First-principles data

alpha-alumina, (N_{O}–Ca_{Al}) defect complex, charge -1, spin 1/2, about C1 symmetry, nucleus: Al with 5 O at 1.87 to 1.99 Å and 1 N at 1.90 Å, 1.9 Å from the atom with the most spin by PBEsol on HSE06 geometries (remark: the isotropic part lacks core polarization) => ²⁷Al isotropic hyperfine coupling constant -27.0 MHz, ²⁷Al anisotropic hyperfine constant b (A∥ = a + 2b) 1.08 MHz
wurtzite aluminum nitride in P6_3mc, (Zn_{Al}–Ge_{Al}) defect complex, charge +1, spin 1/2, about C1 symmetry, nucleus: Al with 4 N at 1.87 to 1.90 Å, 1.9 Å from the atom with the most spin, the lower in isotropic coupling's size of 2 such by DD-PBE0 on HSE06 geometries (remark: the isotropic part lacks core polarization) => ²⁷Al isotropic hyperfine coupling constant -23.3 MHz, ²⁷Al anisotropic hyperfine constant b (A∥ = a + 2b) 0.94 MHz